At the rev-vdW-DF2 level, the band of the Mo-O stretch of O bonded to Mo (the lower in wavenumber of 2 such; one mode per cell) at the reacting site after the step S-H* + MoO2Cl2 → S-MoO2Cl* + HCl on zinc-blende ZnS(110), with one H2S for each top Zn, a third of them split into SH and H (1.2 nm² cell) (remark: the product may have lower forms) shows a mean bond length ⟨r⟩ of the stretching bonds of 1.722 angstrom.
At the PBE0-D3(BJ)//ωB97X-D3(BJ) level, the metathesis reaction Ru(CH3)2Cl2 + Al(CH3)3 → Ru(CH3)3Cl + Al(CH3)2Cl in the gas phase (remark: not checked against measurements) shows an enthalpy change from the isolated reactants to the transition state of step 2 of 2 on the S = 1 surface at 298 K of -86.6 kJ mol⁻¹.
At the r2SCAN+rVV10 level, an individual lead atom adsorbed on Si(111) whose outermost atoms are each terminated by one fluorine atom (remark: this method missed its lab check on barriers; the adatom is metastable, as it's lower once it enters or rearranges the surface; it may sink or react before it hops; an idealized termination) shows a ΔE_hop, easy direction of 0.105 eV.
According to TASK, a Ge dangling bond (backed by three Ge) with added F near the interface of nitrided GeO2 on Ge(001) (0.9 Å into the Ge from interface 2) (remark: one site in one model; one charge is only metastable; a lower structure may be missing; the defect moves or rebonds away from this site; the same calculation in HSE06 missed its lab check) has a (0/-1) charge transition level above the Ge VBM of 2.90 eV.
At the HSE06 hybrid DFT level, C_N–Sc_Al in 2H-aluminum nitride (most stable geometry for each charge state) (remark: the pair may not be bound; not checked against measurements) shows a variation in defect formation energy with Fermi level at the top of the valence band, charge state -1, isotropic volume change of -1.5% of 217 meV, a variation in defect formation energy with Fermi level at the top of the valence band, charge state -1, isotropic volume change of +1.5% of -213 meV, a formation enthalpy change of the defect in charge state -1 with -2% equibiaxial strain in the (001) plane, Fermi energy at the valence-band edge of 800 meV, a formation enthalpy change of the defect in charge state -1 with +2% equibiaxial strain in the (001) plane, Fermi energy at the valence-band edge of -810 meV, a ΔE_form (-1% strain, uniaxial stress ∥ [100], q = -1, EF at VBM, most stable orientation) of 145 meV and a ΔE_form (+1% strain, uniaxial stress ∥ [100], q = -1, EF at VBM, most stable orientation) of -148 meV.
According to TASK on r2SCAN geometries, Zn-substituted AlAs (F-43m, Al-site dopant fraction 6.25%, dopant concentration 1.4×10²¹ cm⁻³) (periodic dopants in charge state q = 0, undoped lattice parameters from r2SCAN, w/o SOC) (remark: not checked against measurements) has a doping-induced valence band edge shift (aligned at the host cores) of 0.191 eV, a valence-band-edge spectral weight after doping of 91 %, a Zn character at the top of the valence band of 4.8 %, a CBM shift upon doping, with host-core alignment of 0.130 eV, a spectral weight PKm(k) of the conduction band edge state of 99 % and a Zn contribution to the conduction band minimum of 2.7 %.
According to DD-RSH-CAM, the point defect Zn_Al in normal spinel magnesium aluminum oxide (remark: a lower state may be missing; a further charge may be stable; this method missed its lab check) has a maximum stable charge state, q_max of 1 e and a q_min (lowest stable charge state) of -1 e.
According to ωB97X-D3(BJ), the transition state of the gas-phase abstraction WO2Cl2 + GeH3 → WO2Cl + GeH3Cl (doublet path) has a breaking W–Cl bond length of 2.47 angstrom, a Mayer bond order of the breaking W–Cl bond of 0.56, a distance between the Ge and Cl atoms of the bond being made of 2.37 angstrom and a Mayer bond order of the developing germanium–chlorine bond of 0.60.
According to rev-vdW-DF2, the reaction SiH(CH3)3* → Si(CH3)3* + H* on Mo(110) precovered with 5.3 Br per nm² (1.12 nm² cell) (remark: this method missed its lab check on clean surfaces' barriers; the layer rearranges into a higher form than its reference, and a lower one may exist) has an Ea from the adsorbed reactant of 0.16 eV.
According to ωB97M-V/SMD//B3LYP-D4, third intermediate, H3PO4-assisted aqueous hydrolysis of Si-N in Si(NH2)3-NHSiH3 (Si₃N₄ cluster) (3 further explicit waters, etchant at 1 mol/L, associative path; at this point: adduct) has a Wiberg index of the scissile Si–N bond to the leaving group of 0.54 and an IAO charge q(N) of the leaving atom of -0.97 e.
At the HSE06 ΔSCF on r2SCAN geometries level, an O atom (neighbours Ga at 1.86 Å (which has 4 O), Ga at 1.87 Å (3 O), In at 2.27 Å (6 O); 2.2 Å from the defect) at an O vacancy (charge 0; the missing O was bonded to 1 In and 2 Ga; nearest metals Ga at 1.2 Å, In at 2.2 Å, Ga at 2.6 Å, Ga at 2.8 Å and Ga at 3.5 Å) in amorphous indium-gallium oxide (1:2 In:Ga) (remark: not checked against measurements; a learned potential made the glass) shows an O 1s core-level binding energy shift relative to the O average in the defect-free film of -0.28 eV.
At the r2SCAN meta-GGA level, the Σ43 (335)[1-10] symmetric tilt grain boundary in fcc Cu (laterally clamped tension normal to the boundary at 0 K, bicrystal with 44 sites, least width 2.5 Å, boundary spacing 12 Å, 450 eV energy cutoff, clean bicrystal length as gauge length, tension counted positive) (remark: the cell's two boundaries interact) shows a σn at ε = 16.5% of 18.1 GPa.
At the GGA-PBEsol level, the band of the Si-O stretch of O bonded to Hf and Si (mixed with the Hf-O stretch of O bonded to Hf and Si; one mode per cell) at the reacting site after the step Hf-O-H* + AlMe3 → Hf-O-AlMe2* + CH4 (earlier: HfCl4 binds at O-H and loses Cl as HCl, then H2O replaces the grafted group's Cl with OH, releasing HCl (three times)) on α-cristobalite SiO2(101) surface with 4.9 single silanol groups per nm² (cell covering 1.6 square nanometres) (remark: not checked against measurements; the product may have lower forms) shows an IR intensity per cell with the field normal to the surface of 220 km/mol.
According to r2SCAN meta-GGA, C_O–V_O in α-quartz germania (P3121) (ground-state configuration along the migration path) (remark: a rival form or path lies close; not checked against measurements) has a P_min (q = -2, EF at VBM), lowest principal value of the elastic dipole tensor Pij (P > 0 for expansion) of -9.2 eV, a middle eigenvalue of the elastic dipole tensor, charge state -2, EF at the valence band maximum (positive for lattice expansion) of -6.6 eV and a largest principal value of the elastic dipole tensor in charge state -2 with the Fermi level at the VBM (positive for lattice expansion) of 3.3 eV.
At the ωB97X-D3(BJ) level, gaseous IrO(EtCp)(CO) shows a dipole moment of 5.57 D.
According to RPBE on r2SCAN geometries, Fe migration by the vacancy mechanism in AuAl2 (Fm-3m) (on Al's site, paired with a vacancy of Al) (remark: not checked against measurements; a lower path may be missing; activation energies built on it missed their lab check) has a migration barrier in all three dimensions of 1.04 eV and an E_saddle,max (solute hops) − E_min (solute–vacancy pair) of 0.91 eV.
According to r2SCAN meta-GGA, the recoil ejection of HfF from the surface of monoclinic HfO2(-111), OH-terminated with 2.3 terminal and 2.3 bridging groups per nm², where F substitutes for OH at 3.1 per nm² (HfF kicked collectively along the outward normal, 5 Hf–O + 1 Hf–F bonds to the surface, Hf depth 1.85 Å below the top atom, cell area 1.31 nm², 0 K) has a mean hafnium-oxygen bond length to the surface before the kick of 2.20 angstrom, a d(Hf–F) for the bond to the surface before the kick of 2.18 angstrom, an intra-group Hf-F bond length in the unkicked structure of 1.91 angstrom, a total QTAIM charge of the group prior to recoil of 2.01 e, a Bader effective charge of the struck hafnium atom before momentum transfer of 2.70 e and an average Bader charge on the bonded F neighbours prior to recoil of -0.74 e.
At the HSE06 on r2SCAN geometries level, In2O3:Mo (Ia-3, [Mo] = 9.5×10²⁰ cm⁻³, 3.12% of In sites) (periodic supercell, dopant charge state q = 0, site next to 6 O, undoped r2SCAN cell parameters, site point group -3, SOC not included) (remark: not checked against measurements; another form is close in energy, and other methods may prefer it) shows a theoretical VBM-referenced mean energy of the in-gap impurity band (IB) for majority spin of 2.43 eV, a theoretical offset from the valence band maximum to the bottom of the majority-spin in-gap dopant band of 2.34 eV, a theoretical highest energy of the dopant-induced gap band in the majority spin channel with respect to the VBM of 2.47 eV, a fractional occupation of the majority-spin impurity band in the band gap of 100 %, a projection of the spin-up (majority) in-gap impurity band onto the Mo atom of 78 % and a degree of localisation of the majority-spin in-gap impurity band on the atoms neighbouring Mo of 11 %.
At the r2SCAN meta-GGA level, Pt at the Mo(110)/β-Si3N4(0001) coincidence interface (minimum-energy site, areal solute density 1/1.05 nm⁻², commensurate 15:2 surface cells, θ = 19.5°, ε(Si3N4) = 3.6%, 1.5%) (remark: an idealized interface, with no sites tried inside the Si3N4) shows a distance between the platinum solute and its closest silicon neighbor of 2.32 angstrom, a distance between the platinum solute and its closest molybdenum neighbor of 2.62 angstrom, a distance between the platinum solute and its closest nitrogen neighbor of 3.19 angstrom, a Bader charge of the platinum solute of -1.69 e and an atomic volume of the Pt solute (Voronoi) of 15.8 Å³.
At the B2GP-PLYP-D3(BJ)//ωB97X-D3(BJ) level, gaseous CoCp(thf) (name: (cyclopentadienyl)(tetrahydrofuran)cobalt) (remark: not checked against measurements; the ion is at best metastable; a dipole-bound anion wouldn't show in this basis) shows an EA (adiabatic, anion made up of loosely associated fragments) of -0.30 eV.
At the DD-RSH-CAM level, the point defect C_La in rhombohedral LAO (remark: r2SCAN misplaces the host's 4f levels; the host's gap may be too wide; this method missed its lab check) shows a (-/+) level relative to the valence band maximum of 4.09 eV, a (-/+) level's depth below the conduction band minimum of 2.33 eV, a (2-/-) level relative to the valence band maximum of 5.31 eV and a (2-/-) level's depth below the conduction band minimum of 1.10 eV.
According to r2SCAN+rVV10, a surface Zr atom (bonded to 6 O, and to O of the adsorbate; 1.2 Å below the adsorbate-free surface's top heavy atom) beside intact adsorbed AlMe2(OiPr) on hydroxylated monoclinic ZrO2(-111), with 4.5 bridging OH per nm² (coverage 0.75 per nm²) (remark: a bond of the surface opens) has a smallest bonded Zr–O distance of 2.07 angstrom, a maximum bond distance r_max(Zr–O) of 2.22 angstrom and a d(Zr–O_ads) of 2.22 angstrom.
According to RPBE + harmonic transition-state theory on rescaled rev-vdW-DF2 geometries and vibrations, inward diffusion of O at the Ti(0001) surface (1.9 O atoms/nm², from its most stable site up to 2.15 Å deep to that 2.15 to 4.3 Å deep) (remark: the same calculation in rev-vdW-DF2 missed its lab check; magnetic, but relaxed without spin; a lower route may have been missed) has a common logarithm of the first-order rate constant (s⁻¹) at 200 °C of -2.3, a common logarithm of the first-order rate constant (s⁻¹) at 300 °C of 0.4 and a common logarithm of the first-order rate constant (s⁻¹) at 400 °C of 2.3.
According to LC-ωPBE-D3(BJ)/SMD//B3LYP-D4, the aqueous cleavage of the W-O bond of WO2(OH)-OWO2OH (a cluster model of WO3) by OH⁻ (4 further explicit waters, etchant at 1 mol/L, hydrolysis) (remark: this method missed its lab check; the metal has fewer neighbors than in many solids, so may react far more easily than its film; the metal may hold too few waters; ωB97M-V's barriers on metals are below measured ones; forms with a further bridge, which can be much lower, were left out) has a maximum Gibbs energy rise from the reactants or any minimum to a later transition state at 25 °C of 45.0 kJ mol⁻¹ and a decadic logarithm of the Eyring–Polanyi rate per bond in s⁻¹ at 25 °C with etchant at 1 mol dm⁻³ of 4.9.
According to r2SCAN meta-GGA, interstitial hydrogen in amorphous indium tin oxide (In:Sn = 9:1) (N = 153 atoms, sample 6) (remark: a learned potential made the glass; not checked against measurements) has an arithmetic mean of the energies at all O sites, relative to the lowest-energy form found, at charge +1 of 1.10 eV and a σE over all O sites, q = +1 of 0.37 eV.
At the HISS level, an O vacancy near an interface of the Hf0.5Zr0.5O2/SiO2/Si(001) stack (4.6 Å into the amorphous Hf0.5Zr0.5O2 from interface 2, the first interface of SiO2 with Hf0.5Zr0.5O2, at a site bonded to 2 Hf + 1 Zr) (remark: one site in one model; one charge is only metastable; the glass itself may hold the carrier; a nearby site is lower; a lower state of another sort isn't counted; not converged with the cell's size; the same calculation in HSE06 missed its lab check) shows a (+1/0) charge transition level above the Si VBM of 1.55 eV.
According to r2SCAN+rVV10, the band of the Si-N stretch of NH2 bonded to Si (one mode per cell) at the reacting site before the step N-Hf(NH2)(NMe2)2* + NH3 → N-Hf(NH2)2(NMe2)* + HNMe2 (earlier: Hf(NMe2)4 binds at N-H and loses NMe2 as HNMe2, then NH3 replaces the grafted group's NMe2 with NH2, releasing HNMe2) on β-Si3N4(0001) with 6.0 NH2 and 6.0 NH per nm² (1.5 nm² cell) (remark: such values missed their lab check in r2SCAN+rVV10) has a harmonic frequency of 867 cm-1 and a harmonic freq. (deuterated, H → D) of 831 cm-1.
At the HSE06 hybrid DFT level, interstitial chlorine in amorphous indium zinc oxide (In:Zn = 1:3) (remark: a learned potential made the glass; not checked against measurements; a lower hop is often missed; one hop doesn't show how mobile it is) shows a σ(Ea) over sites, lowest single hop of Cl, q = -1 of 0.59 eV.
According to RPBE on rescaled r2SCAN geometries, Cl trapped at a vacancy of Ti in Ti2AlC (P63/mmc) (Cl next to 3 Ti, one Al atom moved from its own site to a site of Ti, including the vacancy's formation, Cl taken from HCl with release of H2, removed Ti referred to the pure element) (remark: not checked against measurements) has a solution energy E_sol excluding zero-point energy of 2.83 eV and an E_sol incl. r2SCAN ZPE of 2.82 eV.
According to HSE06 on r2SCAN geometries, an O atom (bonded to 1 Ga and 2 Zn at 1.82 to 1.91 Å) in amorphous gallium-zinc oxide (5:1 Ga:Zn) (non-defective cell, melt-quench realization 5) (remark: such values missed their lab check; a learned potential made the glass) has a C_Q(¹⁷O) of 5.20 MHz.
At the rev-vdW-DF2 level, Ru(CO)4 adsorbed on Ru/Si-terminated CsCl-type RuSi(110) precovered with 3.1 N(CH3)2 per nm² (0.97 nm² cell) (remark: this method missed its lab check on clean surfaces; the surface itself rearranges) shows an adsorption energy ΔE_ads (exothermic negative) of -3.41 eV.
At the r2SCAN+rVV10//rev-vdW-DF2 level, the bond-breaking step that turns adsorbed Al(CH3)Cl2 into adsorbed Al(CH3)Cl plus chlorine adatom on Al/Ru-terminated RuAl(110) (remark: this method puts whole depositions too far uphill; the slab's lower magnetic state isn't used) shows a reaction energy for separately adsorbed reactants and products of -0.03 eV.